transition-state theory with Eckart tunneling on ωB97M-V//ωB97X-D3(BJ) predicts that the gas-phase reaction TaCl₅ + N₂H₄ → Ta(NH₂NH)Cl₄ + HCl (remark: this method missed its lab check on rates; overstated, as the saddle lies below the reactants) has a decadic logarithm of the reaction rate constant in cm³ per molecule per second at 100 °C in the high-pressure limit of -14.9, a decadic logarithm of the reaction rate constant in cm³ per molecule per second at 200 °C in the high-pressure limit of -15.0, a decadic logarithm of the reaction rate constant in cm³ per molecule per second at 300 °C in the high-pressure limit of -15.0 and a decadic logarithm of the reaction rate constant in cm³ per molecule per second at 400 °C in the high-pressure limit of -15.0. transition-state theory with Eckart tunneling on PW6B95-D3(BJ)//ωB97X-D3(BJ) gives the gas-phase reaction WCl5 + Si(OH)(OSiH3)3 → W(OSi(OSiH3)3)Cl4 + HCl (second reactant: a molecular model of a lone silanol; surface modeled: silica) (remark: not checked against measurements; overstated, as the saddle lies below the reactants; strong spin-orbit coupling is left out) a decadic logarithm of the reaction rate constant in cm³ per molecule per second at 100 °C in the high-pressure limit of -14.5, a decadic logarithm of the reaction rate constant in cm³ per molecule per second at 200 °C in the high-pressure limit of -15.0, a decadic logarithm of the reaction rate constant in cm³ per molecule per second at 300 °C in the high-pressure limit of -15.3 and a decadic logarithm of the reaction rate constant in cm³ per molecule per second at 400 °C in the high-pressure limit of -15.4. transition-state theory with Eckart tunneling on PW6B95-D3(BJ)//ωB97X-D3(BJ) predicts that the reaction Al(CH₃)₃(g) + SiH₄(g) → Al(SiH₃)(CH₃)₂(g) + CH₄(g) (remark: not checked against measurements) has a decadic logarithm of the reaction rate constant in cm³ per molecule per second at 100 °C in the high-pressure limit of -29.5, a decadic logarithm of the reaction rate constant in cm³ per molecule per second at 200 °C in the high-pressure limit of -26.1, a decadic logarithm of the reaction rate constant in cm³ per molecule per second at 300 °C in the high-pressure limit of -23.7 and a decadic logarithm of the reaction rate constant in cm³ per molecule per second at 400 °C in the high-pressure limit of -21.9. transition-state theory with Eckart tunneling on PBE0-D3(BJ)//ωB97X-D3(BJ) predicts that the gas-phase protolysis TiBr4 + CH3CH(CH3)OH → Ti(CH3CH(CH3)O)Br3 + HBr (remark: the same calculation in ωB97M-V missed its lab check on rates) has a decadic logarithm of the reaction rate constant in cm³ per molecule per second at 100 °C in the high-pressure limit of -15.7, a decadic logarithm of the reaction rate constant in cm³ per molecule per second at 200 °C in the high-pressure limit of -15.5, a decadic logarithm of the reaction rate constant in cm³ per molecule per second at 300 °C in the high-pressure limit of -15.4 and a decadic logarithm of the reaction rate constant in cm³ per molecule per second at 400 °C in the high-pressure limit of -15.3. transition-state theory with Eckart tunneling on PBE0-D3(BJ)//ωB97X-D3(BJ) gives the gas-phase ligand exchange InCl3 + Si2H6 → InHCl2 + SiH3SiH2Cl (remark: not checked against measurements) a decadic logarithm of the reaction rate constant in cm³ per molecule per second at 100 °C in the high-pressure limit of -22.5, a decadic logarithm of the reaction rate constant in cm³ per molecule per second at 200 °C in the high-pressure limit of -20.7, a decadic logarithm of the reaction rate constant in cm³ per molecule per second at 300 °C in the high-pressure limit of -19.5 and a decadic logarithm of the reaction rate constant in cm³ per molecule per second at 400 °C in the high-pressure limit of -18.7. transition-state theory with Eckart tunneling on r²SCAN-D4//ωB97X-D3(BJ) gives the gas-phase reaction MoCp2 + Si(NH2)4 → MoH(NHSi(NH2)3)Cp2 (second reactant: a molecular model of an amino group; surface modeled: silicon nitride) (remark: not checked against measurements; needs a change of spin, so may be far slower) a decadic logarithm of the infinite-pressure rate coefficient in cm³ s⁻¹ molecule⁻¹ for the singlet route at 100 °C of -21.8, a decadic logarithm of the infinite-pressure rate coefficient in cm³ s⁻¹ molecule⁻¹ for the singlet route at 200 °C of -20.6, a decadic logarithm of the infinite-pressure rate coefficient in cm³ s⁻¹ molecule⁻¹ for the singlet route at 300 °C of -19.8 and a decadic logarithm of the infinite-pressure rate coefficient in cm³ s⁻¹ molecule⁻¹ for the singlet route at 400 °C of -19.1. transition-state theory with Eckart tunneling on PW6B95-D3(BJ)//ωB97X-D3(BJ) gives the gas-phase ligand exchange SnCl4 + BH3 → SnHCl3 + BH2Cl (remark: not checked against measurements; overstated, as the saddle lies below the reactants) a decadic logarithm of the reaction rate constant in cm³ per molecule per second at 100 °C in the high-pressure limit of -12.4, a decadic logarithm of the reaction rate constant in cm³ per molecule per second at 200 °C in the high-pressure limit of -12.4, a decadic logarithm of the reaction rate constant in cm³ per molecule per second at 300 °C in the high-pressure limit of -12.4 and a decadic logarithm of the reaction rate constant in cm³ per molecule per second at 400 °C in the high-pressure limit of -12.4. transition-state theory with Eckart tunneling on ωB97M-V//ωB97X-D3(BJ) predicts that the gas-phase reaction HfCl4 + B(OH)(OSiH3)2 → Hf(OB(OSiH3)2)Cl3 + HCl (second reactant: a molecular model of boron's hydroxyl; surface modeled: silica) (remark: not checked against measurements; another of the model's groups binds in the highest saddle, which may lie too low) has a decadic logarithm of the reaction rate constant in cm³ per molecule per second at 100 °C in the high-pressure limit of -15.3, a decadic logarithm of the reaction rate constant in cm³ per molecule per second at 200 °C in the high-pressure limit of -15.3, a decadic logarithm of the reaction rate constant in cm³ per molecule per second at 300 °C in the high-pressure limit of -15.3 and a decadic logarithm of the reaction rate constant in cm³ per molecule per second at 400 °C in the high-pressure limit of -15.3. transition-state theory with Eckart tunneling on r²SCAN-D4//ωB97X-D3(BJ) predicts that gas-phase CH₃CH₂I activation by Ru(CO)₃ through oxidative addition to yield Ru(C₂H₅)I(CO)₃ (remark: the same calculation in ωB97M-V missed its lab check on rates; a lower saddle may exist; part of the path wasn't followed, so the barrier may be higher; overstated, as the saddle lies below the reactants; may be far slower at low pressure; backside and radical paths weren't searched) has a decadic logarithm of the reaction rate constant in cm³ per molecule per second at 100 °C in the high-pressure limit of -9.6, a decadic logarithm of the reaction rate constant in cm³ per molecule per second at 200 °C in the high-pressure limit of -9.6, a decadic logarithm of the reaction rate constant in cm³ per molecule per second at 300 °C in the high-pressure limit of -9.6 and a decadic logarithm of the reaction rate constant in cm³ per molecule per second at 400 °C in the high-pressure limit of -10.0. transition-state theory with Eckart tunneling on r²SCAN-D4//ωB97X-D3(BJ) predicts that the gas-phase abstraction ReCl5 + H → ReCl4 + HCl (remark: not checked against measurements; strong spin-orbit coupling is left out) has a decadic logarithm of the reaction rate constant in cm³ per molecule per second at 100 °C in the high-pressure limit of -10.4, a decadic logarithm of the reaction rate constant in cm³ per molecule per second at 200 °C in the high-pressure limit of -10.3, a decadic logarithm of the reaction rate constant in cm³ per molecule per second at 300 °C in the high-pressure limit of -10.2 and a decadic logarithm of the reaction rate constant in cm³ per molecule per second at 400 °C in the high-pressure limit of -10.2. transition-state theory with Eckart tunneling on ωB97M-V//ωB97X-D3(BJ) gives the gas-phase ligand exchange WOCl4 + Al(N(CH3)2)3 → WO(N(CH3)2)Cl3 + Al(N(CH3)2)2Cl (remark: not checked against measurements; in ωB97M-V at 300 °C it's limited by collisions, so only an upper bound; overstated, as the saddle lies below the reactants) a decadic logarithm of the reaction rate constant in cm³ per molecule per second at 100 °C in the high-pressure limit of -9.7, a decadic logarithm of the reaction rate constant in cm³ per molecule per second at 200 °C in the high-pressure limit of -9.6, a decadic logarithm of the reaction rate constant in cm³ per molecule per second at 300 °C in the high-pressure limit of -9.6 and a decadic logarithm of the reaction rate constant in cm³ per molecule per second at 400 °C in the high-pressure limit of -9.5. transition-state theory with Eckart tunneling on PW6B95-D3(BJ)//ωB97X-D3(BJ) gives the gas-phase reaction Hf(CH3)2Cp2 + SiH3OH → Hf(OSiH3)(CH3)Cp2 + CH4 (second reactant: a molecular model of a lone silanol, in its smallest model; surface modeled: silica) (remark: not checked against measurements) a decadic logarithm of the reaction rate constant in cm³ per molecule per second at 100 °C in the high-pressure limit of -17.6, a decadic logarithm of the reaction rate constant in cm³ per molecule per second at 200 °C in the high-pressure limit of -17.3, a decadic logarithm of the reaction rate constant in cm³ per molecule per second at 300 °C in the high-pressure limit of -17.1 and a decadic logarithm of the reaction rate constant in cm³ per molecule per second at 400 °C in the high-pressure limit of -17.0. transition-state theory with Eckart tunneling on r²SCAN-D4//ωB97X-D3(BJ) predicts that the gas-phase reaction Hf(CH3)2Cp2 + cyclo[NHSiH2NHSiH2] → Hf(cyclo[NSiH2NHSiH2])(CH3)Cp2 + CH4 (second reactant: a molecular model of a silazane ring of two Si; surface modeled: silicon nitride) (remark: not checked against measurements; a structure keeps a stray imaginary mode) has a decadic logarithm of the reaction rate constant in cm³ per molecule per second at 100 °C in the high-pressure limit of -21.9, a decadic logarithm of the reaction rate constant in cm³ per molecule per second at 200 °C in the high-pressure limit of -20.9, a decadic logarithm of the reaction rate constant in cm³ per molecule per second at 300 °C in the high-pressure limit of -20.2 and a decadic logarithm of the reaction rate constant in cm³ per molecule per second at 400 °C in the high-pressure limit of -19.7. transition-state theory with Eckart tunneling on PW6B95-D3(BJ)//ωB97X-D3(BJ) predicts that the gas-phase abstraction Ir(MeCp)(cod) + CH3 → Ir(cyclo[C(CH2)CHCHCHCH])(cod) + CH4 (cod: 1,5-cyclooctadiene) (remark: not checked against measurements) has a decadic logarithm of the reaction rate constant in cm³ per molecule per second at 100 °C in the high-pressure limit of -17.5, a decadic logarithm of the reaction rate constant in cm³ per molecule per second at 200 °C in the high-pressure limit of -16.9, a decadic logarithm of the reaction rate constant in cm³ per molecule per second at 300 °C in the high-pressure limit of -16.4 and a decadic logarithm of the reaction rate constant in cm³ per molecule per second at 400 °C in the high-pressure limit of -16.0. transition-state theory with Eckart tunneling on r²SCAN-D4//ωB97X-D3(BJ) gives the gas-phase protolysis WH2Cp2 + N2H4 → WH(NH2NH)Cp2 + H2 (remark: the same calculation in ωB97M-V missed its lab check on rates) a decadic logarithm of the reaction rate constant in cm³ per molecule per second at 100 °C in the high-pressure limit of -47.5, a decadic logarithm of the reaction rate constant in cm³ per molecule per second at 200 °C in the high-pressure limit of -40.4, a decadic logarithm of the reaction rate constant in cm³ per molecule per second at 300 °C in the high-pressure limit of -35.8 and a decadic logarithm of the reaction rate constant in cm³ per molecule per second at 400 °C in the high-pressure limit of -32.5. transition-state theory with Eckart tunneling on PW6B95-D3(BJ)//ωB97X-D3(BJ) predicts that the gas-phase reaction Si(CH3)3(NHSi(CH3)3) + Si(NH2)(OSiH3)3 → Si(CH3)3(NHSi(OSiH3)3) + Si(CH3)3(NH2) (second reactant: a molecular model of an amino group on oxide; surface modeled: silicon oxynitride) (remark: not checked against measurements) has a decadic logarithm of the reaction rate constant in cm³ per molecule per second at 100 °C in the high-pressure limit of -37.1, a decadic logarithm of the reaction rate constant in cm³ per molecule per second at 200 °C in the high-pressure limit of -33.2, a decadic logarithm of the reaction rate constant in cm³ per molecule per second at 300 °C in the high-pressure limit of -30.7 and a decadic logarithm of the reaction rate constant in cm³ per molecule per second at 400 °C in the high-pressure limit of -28.9. transition-state theory with Eckart tunneling on r²SCAN-D4//ωB97X-D3(BJ) gives the gas-phase ligand exchange Ru(C2H5)Cp(CO)2 + Si2H6 → RuHCp(CO)2 + CH3CH2SiH2SiH3 (remark: not checked against measurements; part of the path wasn't followed, so the barrier may be higher) a decadic logarithm of the reaction rate constant in cm³ per molecule per second at 100 °C in the high-pressure limit of -37.8, a decadic logarithm of the reaction rate constant in cm³ per molecule per second at 200 °C in the high-pressure limit of -33.0, a decadic logarithm of the reaction rate constant in cm³ per molecule per second at 300 °C in the high-pressure limit of -29.8 and a decadic logarithm of the reaction rate constant in cm³ per molecule per second at 400 °C in the high-pressure limit of -27.5. transition-state theory with Eckart tunneling on ωB97M-V//ωB97X-D3(BJ) predicts that the gas-phase reaction MoH2Cp2 + HOSiH2OSiH2OH → MoH(OSiH2OSiH2OH)Cp2 + H2 (path: proton relay through the neighboring OH; second reactant: a molecular model of a pair of neighbouring silanols; surface modeled: silica) (remark: not checked against measurements; the direct proton transfer may be lower) has a decadic logarithm of the reaction rate constant in cm³ per molecule per second at 100 °C in the high-pressure limit of -38.3, a decadic logarithm of the reaction rate constant in cm³ per molecule per second at 200 °C in the high-pressure limit of -33.7, a decadic logarithm of the reaction rate constant in cm³ per molecule per second at 300 °C in the high-pressure limit of -30.6 and a decadic logarithm of the reaction rate constant in cm³ per molecule per second at 400 °C in the high-pressure limit of -28.5. transition-state theory with Eckart tunneling on CCSD(T)//ωB97X-D3(BJ) gives SiHCl₃ + TiCl₄ → SiCl₄ + TiHCl₃ (gas-phase ligand exchange) (remark: not checked against measurements; its basis overbinds saddles with such heavy atoms, so the barrier is probably too low) a decadic logarithm of the reaction rate constant in cm³ per molecule per second at 100 °C in the high-pressure limit of -32.8, a decadic logarithm of the reaction rate constant in cm³ per molecule per second at 200 °C in the high-pressure limit of -29.0, a decadic logarithm of the reaction rate constant in cm³ per molecule per second at 300 °C in the high-pressure limit of -26.5 and a decadic logarithm of the reaction rate constant in cm³ per molecule per second at 400 °C in the high-pressure limit of -24.8. transition-state theory with Eckart tunneling on PW6B95-D3(BJ)//ωB97X-D3(BJ) gives the gas-phase oxidative addition Rh(C2H4)2(acac) + HCl → RhH(C2H4)2(acac)Cl (acac: acetylacetonate) (remark: the same calculation in ωB97M-V missed its lab check on rates; may be far slower at low pressure) a decadic logarithm of the reaction rate constant in cm³ per molecule per second at 100 °C in the high-pressure limit of -22.5, a decadic logarithm of the reaction rate constant in cm³ per molecule per second at 200 °C in the high-pressure limit of -20.5, a decadic logarithm of the reaction rate constant in cm³ per molecule per second at 300 °C in the high-pressure limit of -19.1 and a decadic logarithm of the reaction rate constant in cm³ per molecule per second at 400 °C in the high-pressure limit of -18.2. transition-state theory with Eckart tunneling on CCSD(T)//ωB97X-D3(BJ) gives the gas-phase silylation Si(CH3)3(N(CH3)2) + SiH4 → CH3N(CH3)Si(CH3)2SiH3 + CH4 (remark: not checked against measurements) a decadic logarithm of the reaction rate constant in cm³ per molecule per second at 100 °C in the high-pressure limit of -57.8, a decadic logarithm of the reaction rate constant in cm³ per molecule per second at 200 °C in the high-pressure limit of -48.5, a decadic logarithm of the reaction rate constant in cm³ per molecule per second at 300 °C in the high-pressure limit of -42.4 and a decadic logarithm of the reaction rate constant in cm³ per molecule per second at 400 °C in the high-pressure limit of -38.1. transition-state theory with Eckart tunneling on ωB97M-V//ωB97X-D3(BJ) predicts that the gas-phase protolysis Ni(CH2CHCH2)Cp + HCOOH → Ni(CH2CHCH2)(HCOO) + CpH (remark: this method missed its lab check on rates; part of the path wasn't followed, so the barrier may be higher) has a decadic logarithm of the reaction rate constant in cm³ per molecule per second at 100 °C in the high-pressure limit of -23.1, a decadic logarithm of the reaction rate constant in cm³ per molecule per second at 200 °C in the high-pressure limit of -21.4, a decadic logarithm of the reaction rate constant in cm³ per molecule per second at 300 °C in the high-pressure limit of -20.3 and a decadic logarithm of the reaction rate constant in cm³ per molecule per second at 400 °C in the high-pressure limit of -19.4. transition-state theory with Eckart tunneling on r²SCAN-D4//ωB97X-D3(BJ) (ωB97X-V for some structures) predicts that the reaction MoOCl₄(g) + SiHCl₃(g) → MoO(SiCl₃)Cl₃(g) + HCl(g) (remark: not checked against measurements) has a decadic logarithm of the reaction rate constant in cm³ per molecule per second at 100 °C in the high-pressure limit of -32.9, a decadic logarithm of the reaction rate constant in cm³ per molecule per second at 200 °C in the high-pressure limit of -29.1, a decadic logarithm of the reaction rate constant in cm³ per molecule per second at 300 °C in the high-pressure limit of -26.6 and a decadic logarithm of the reaction rate constant in cm³ per molecule per second at 400 °C in the high-pressure limit of -24.8. transition-state theory with Eckart tunneling on PBE0-D3(BJ)//ωB97X-D3(BJ) predicts that the gas-phase oxidative addition Pt(acac)2 + NH3 → PtH(acac)2(NH2) (acac: acetylacetonate) (remark: the same calculation in ωB97M-V missed its lab check on rates; may be far slower at low pressure) has a decadic logarithm of the reaction rate constant in cm³ per molecule per second at 100 °C in the high-pressure limit of -35.6, a decadic logarithm of the reaction rate constant in cm³ per molecule per second at 200 °C in the high-pressure limit of -30.8, a decadic logarithm of the reaction rate constant in cm³ per molecule per second at 300 °C in the high-pressure limit of -27.6 and a decadic logarithm of the reaction rate constant in cm³ per molecule per second at 400 °C in the high-pressure limit of -25.3.